Simulation summary

Compound & System & Method & Remark & Result \\
\hline
Ba-doped polar orthorhombic HfO$_2$ (Pca2₁) with Ba on 3.12% of cation sites and charge-compensating vacancies on 1.56% of O sites & (001) film at 0% biaxial strain, one quasi-random Hf31BaO63 cell, uniform polarization reversal with the polar and spacer layers swapping roles & HSE06 on r2SCAN+rVV10 geometries & - & calculated band-gap energy (at the transition state) 5.43 eV \\
V-doped t-ZrO$_2$ (P42/nmc) with 12.5% of cation sites substituted and 3.12% of cation sites vacant for charge compensation & stress-free, one quasi-random Zr27V4O64 cell & HSE06 on r2SCAN+rVV10 geometries & not checked against measurements; the tetragonal cell is distorted, and is tetragonal only on average & calculated band-gap energy (counting any defect levels) 3.56 eV \\
tetragonal P42/nmc Hf$_{0.5}$Zr$_{0.5}$O$_2$ with Y and Ta substituting 3.12% and 3.12% of the cations, respectively & stress-free, one quasi-random Hf15Zr15YTaO64 cell & r2SCAN & not checked against measurements & calculated band-gap energy (counting any defect levels) 4.46 eV \\
B-doped polar orthorhombic Hf$_{0.5}$Zr$_{0.5}$O$_2$ (Pca2₁) with B on 6.25% of cation sites and charge-compensating vacancies on 1.56% of O sites & stress-free, one quasi-random Hf15Zr15B2O63 cell & HSE06 on r2SCAN+rVV10 geometries & not checked against measurements & calculated band-gap energy (counting any defect levels) 5.36 eV \\
cerium-doped Hf$_{0.5}$Zr$_{0.5}$O$_2$ in the polar Pca2_1 phase, Ce on 6.25% of cation sites & (001) film at -2% biaxial strain, one quasi-random Hf15Zr15Ce2O64 cell, lowest unconstrained path found for polarization reversal in 32 formula units & HSE06 on r2SCAN+rVV10 geometries & - & calculated band-gap energy (at the transition state) 4.20 eV \\
monoclinic P21/c HfO$_2$ co-doped with Y (3.12%) and Ta (3.12%) on the cation sublattice & stress-free, one quasi-random Hf30YTaO64 cell & r2SCAN & not checked against measurements & calculated band-gap energy (counting any defect levels) 4.10 eV \\
layered hexagonal (held flat) AlN with Gd on 16.7% of the cation sites & clamped to the wurtzite phase's (0001) plane at -2% biaxial strain, one quasi-random Al40Gd8N48 cell & r2SCAN & the same calculation in HSE06 missed its lab check; 4f levels left out & calculated band-gap energy (counting any defect levels) 2.48 eV \\
antipolar orthorhombic (Pbca) Hf0.5Zr0.5O2 with Ca on 3.12% of the cation sites and compensating vacancies on 1.56% of the O sites & clamped to the polar phase's (111) plane at +2% biaxial strain, in its own lowest orientation, one quasi-random Zr16Hf15CaO63 cell & PBEsol & not checked against measurements & calculated band-gap energy (counting any defect levels) 3.78 eV \\
indium-doped wurtzite GaN (41.7% of cation sites) & stress-free, one quasi-random Ga28In20N48 cell & r2SCAN+rVV10 & the same calculation in HSE06 missed its lab check & calculated band-gap energy (counting any defect levels) 1.09 eV \\
a (001) superlattice of rutile TiO2 and HfO2 & 3 and 3 cation planes in turn, stress-free, space group Pm & DD-PBE0 on r2SCAN+rVV10 geometries & not checked against measurements; functionals give different space groups & calculated band-gap energy 3.83 eV \\
bilayer of GaSe-type Ga2SSe (Se-Ga-Ga-S from the bottom) on H-MoTe2 in AbA CaaC stacking & sites lettered from the bottom, anions in capitals, strained to a common lattice & r2SCAN+rVV10 & not checked against measurements & calculated band-gap energy 1.03 eV \\
wurtzite AlN with Ca on 16.7% of the cation sites and Zr on 16.7% of the cation sites & stress-free, one quasi-random Al32Ca8Zr8N48 cell & HSE06 on r2SCAN+rVV10 geometries & this method missed its lab check & calculated band-gap energy (counting any defect levels) 2.67 eV \\
wurtzite ZnO with uncompensated vacancies on 6.25% of the O sites & stress-free, Zn48O45 cell & HSE06 on r2SCAN+rVV10 geometries & this method missed its lab check & calculated band-gap energy (counting any defect levels) 3.08 eV \\
Mg-doped polar orthorhombic ZrO$_2$ (Pca2₁) with Mg on 3.12% of cation sites and charge-compensating vacancies on 1.56% of O sites & (001) film at -1% biaxial strain, one quasi-random Zr31MgO63 cell & r2SCAN & not checked against measurements & calculated band-gap energy (counting any defect levels) 4.08 eV \\
calcium-doped ZrO$_2$, monoclinic P21/c polymorph, 3.12% cation-site substitution, 1.56% of O sites vacant as compensation & clamped to the polar phase's (111) plane at +1% biaxial strain, in its own lowest orientation, one quasi-random Zr31CaO63 cell & HSE06 on r2SCAN+rVV10 geometries & not checked against measurements & calculated band-gap energy (counting any defect levels) 5.11 eV \\
indium-doped Al$_{0.83}$Sc$_{0.17}$N, rocksalt phase, doping level 4.17% of cation sites & stress-free, one quasi-random Al38Sc8In2N48 cell & HSE06 on r2SCAN+rVV10 geometries & this method missed its lab check & calculated band-gap energy (counting any defect levels) 3.50 eV \\
CuInP$_2$S$_6$-type monolayer CuInP$_2$S$_6$ & at +1% biaxial strain, relaxed from a polar start, dipole pointing up & r2SCAN & not checked against measurements & calculated band-gap energy 1.96 eV \\
boron-doped wurtzite AlN (4.17% of cation sites) & (0001) film at +1% biaxial strain, one quasi-random Al46B2N48 cell, uniform polarization reversal through the layered hexagonal structure & HSE06 on r2SCAN+rVV10 geometries & - & calculated band-gap energy (at the transition state) 4.72 eV \\
monoclinic (P21/c) ZrO2 with Al on 6.25% of the cation sites, Gd on 6.25% of the cation sites and compensating vacancies on 3.12% of the O sites & stress-free, one quasi-random Zr28Al2Gd2O62 cell & PBEsol & not checked against measurements; 4f levels left out & calculated band-gap energy (counting any defect levels) 3.45 eV \\
lanthanum-doped wurtzite AlN (25% of cation sites) & stress-free, one quasi-random Al36La12N48 cell & HSE06 on r2SCAN+rVV10 geometries & this method missed its lab check & calculated band-gap energy (counting any defect levels) 3.10 eV \\
tetragonal (P42/nmc) Hf0.5Zr0.5O2 with Ti on 6.25% of the cation sites & clamped to the polar phase's (111) plane at -1% biaxial strain, in its own lowest orientation, one quasi-random Hf15Zr15Ti2O64 cell & r2SCAN & not checked against measurements; the tetragonal cell is distorted, and is tetragonal only on average & calculated band-gap energy (counting any defect levels) 3.76 eV \\
wurtzite GaN co-doped with Zn (16.7% of cation sites) and Zr (16.7% of cation sites) & (0001) film at 0% biaxial strain, one quasi-random Ga32Zn8Zr8N48 cell & LDA & the same calculation in HSE06 missed its lab check & calculated band-gap energy (counting any defect levels) 1.48 eV \\
HfO$_2$ in the tetragonal P42/nmc structure with Sc replacing 3.12% of the cations and F replacing 1.56% of the anions & stress-free, one quasi-random Hf31ScO63F cell & HSE06 & not checked against measurements; the tetragonal cell is distorted, and is tetragonal only on average & calculated band-gap energy (counting any defect levels) 6.25 eV \\
rock salt ZnO with Cd on 41.7% of the cation sites & stress-free, one quasi-random Zn28Cd20O48 cell & r2SCAN & the same calculation in HSE06 missed its lab check & calculated band-gap energy (counting any defect levels) 0.58 eV \\